Simulation summary

Q: What does r2SCAN on r2SCAN+rVV10 geometries give for a surface N atom (bonded to 3 Ga, and to B of the adsorbate; level with the adsorbate-free surface's top heavy atom) beside reacted B2H6 (rearranged) on bare GaN(10-10) (coverage 1.01 per nm²) (remark: other products may be lower)?
A: The Bader atomic charge q(N) in the electronic ground state is -1.79 e and the final-state partial charge on N from Bader analysis, including the charge of the core hole is -1.46 e.

Q: What does r2SCAN meta-GGA give for a single N atom inserted into amorphous Ta₅₀C₂₅N₂₅ (in one cell, at the highest saddle of the easiest endless path, with nearby atoms Ta 2.01, C 2.06, Ta 2.09, Ta 2.13 Å away) (remark: a learned potential made the glass)?
A: The Bader effective charge of N is -1.26 e, the approximate partial molar volume of nitrogen (per atom) is 4.4 Å^3 and the largest shift in a host atom's position (one nitrogen atom) is 0.62 Å.

Q: What does r2SCAN on r2SCAN+rVV10 geometries give for an N atom (in C6H18N3Ti; bonded to 2 C and Ti, and to Si of the surface; one of 2 alike) of reacted Ti(NMe2)4 (split into C6H18N3Ti (on N and Si) and C2H6N (on Si)) on clean (0001) surface of β-Si₃N₄ (adsorption density 0.67 nm⁻²) (remark: the surface is metastable, as it has a lower form; other products may be lower)?
A: The Bader atomic charge q(N) in the electronic ground state is -1.48 e, the final-state partial charge on N from Bader analysis, including the charge of the core hole is -1.31 e, the adsorbate Bader electron gain in the core-hole state (overstates charge transfer) is 0.24 and the highest minus lowest initial-state N 1s core-level shift (CLS) among like atoms is 0.13 eV.

Q: What does r2SCAN on r2SCAN+rVV10 geometries give for an N atom (bonded to 2 O and La of the surface) of reacted NF3 (split into NO (with O from the slab, on La and O) and 3 × F (on La)) on bare hexagonal La2O3(0001) (coverage 0.83 per nm²) (remark: other products may be lower)?
A: The Bader atomic charge q(N) in the electronic ground state is 0.52 e.

Q: What does r2SCAN meta-GGA give for Mg on B's site next to Mg on B's site in h-BN (space group P63/mmc) (at the measured lattice, charge 0)?
A: The Bader charge of one N atom 1.3 Å from the defect center is -1.44 e, the Bader charge of one N atom 1.8 Å from the defect center is -2.25 e, the Bader charge of one N atom 2.2 Å from the defect center is -2.19 e, the Bader charge of one B atom 2.3 Å from the defect center is 2.19 e, the Bader charge of one B atom 2.4 Å from the defect center is 2.16 e and the Bader charge of one N atom 2.4 Å from the defect center is -2.20 e.

Task: estimate the r2SCAN meta-GGA result for a N-vacancy complex (N_Ge–V_Ge) in diamond-cubic germanium (at the measured lattice, charge -1, atom: N with 3 Ge at 1.95 to 1.96 Å, part of the defect) (remark: the ground state's spin is unsure).
Answer: ground-state q_Bader(N) -1.37 e

Q: What does r2SCAN on r2SCAN+rVV10 geometries give for an N atom (bonded to 3 Si, and to Co of the surface) of intact adsorbed trisilylamine on bare Co(0001) (coverage 1.19 per nm²) (remark: at best metastable, as a reacted form is lower)?
A: The Bader atomic charge q(N) in the electronic ground state is -2.21 e, the final-state partial charge on N from Bader analysis, including the charge of the core hole is -1.73 e and the adsorbate Bader electron gain in the core-hole state (overstates charge transfer) is 0.90.

Q: What does r2SCAN on r2SCAN+rVV10 geometries give for an N atom (in C2H6N; bonded to 2 C, and to 2 Ga of the surface) of the adsorbed product of the step Hf(NMe2)4 → Hf(NMe2)3* + NMe2* on clean (010) surface of β-Ga₂O₃ (adsorption density 0.73 nm⁻²) (remark: the surface is metastable, as it has a lower form; the product may have lower forms)?
A: The Bader atomic charge q(N) in the electronic ground state is -1.25 e, the final-state partial charge on N from Bader analysis, including the charge of the core hole is -1.20 e and the adsorbate Bader electron gain in the core-hole state (overstates charge transfer) is 0.35.